Simulation summary

SiH₂Br₂* on Mo(111) by detailed balance with unit sticking on r2SCAN+rVV10//rev-vdW-DF2 (remark: the same calculation in rev-vdW-DF2 missed its lab check on binding energies; some starts fell apart, so it may be short-lived) -> log10 k_des(200 °C) in s⁻¹ 5.8, log10 k_des(300 °C) in s⁻¹ 7.5, log10 k_des(400 °C) in s⁻¹ 8.7